First-principles data

CaTiO3 perovskite, 1 Ca replaced by K and 1 Ti replaced by Ta, 8 formula units, space group P1, single quasi-random configuration, relaxed stress-free cell
functional: r2SCAN+rVV10
remark: not checked against measurements
mean distance between calcium and its coordinating neighbours: 2.490 angstrom
minimum bond length around Ca: 2.336 angstrom
Ca effective coordination number: 8
Δr_max(Ca) from the ideal site: 0.30 angstrom
mean distance between potassium and its coordinating neighbours: 2.692 angstrom
minimum bond length around K: 2.492 angstrom